Computed values

LDA gives Ti4AuInN2 (space group P-6m2) (remark: doubtful: it includes the strain energy of another functional's geometry) a formation energy of -1.49 eV/atom.
HSE gives hexagonal tantalum monoarsenide (space group No. 189) a formation energy of -0.05 eV/atom.